First-principles data

free-standing (110) slab of tetragonal (P42/nmc) Hf<sub>0.5</sub>Zr<sub>0.5</sub>O<sub>2</sub> with 6 cation layers, indexed on a 3.6 × 3.6 × 5.2 Å cell, Hf and Zr in alternate planes, with 1 × (3 O replaced by 2 N) on each face per 26 Å² cell by one-shot HSE06 on r²SCAN+rVV10 orbitals and geometries (remark: not checked against measurements; it may have no barrier to the lower form; only metastable) → surface energy per unit area (mean of both faces, relative to the crystal and free NH3 and H2O at 0 K) 4.64 J/m2, formation energy relative to bulk monoclinic P21/c and gas-phase NH<sub>3</sub> and H<sub>2</sub>O at 0 K 1392.9 meV per cation
a free-standing (010) film of 6 cation layers cut from non-polar orthorhombic (Pbcn) HfO2, indexed on a 4.9 × 5.7 × 5.2 Å cell, with 1 H2O taken up on each face per 25 Å² cell by LDA on r²SCAN+rVV10 geometries (remark: the same calculation in r2SCAN+rVV10 missed its lab check; it may have no barrier to the lower form; only metastable) → surface energy per unit area (mean of both faces, relative to the crystal and free H2O at 0 K) 0.48 J/m2, binding energy per adsorbed H<sub>2</sub>O relative to the pristine film (negative for favorable binding) -1.812 eV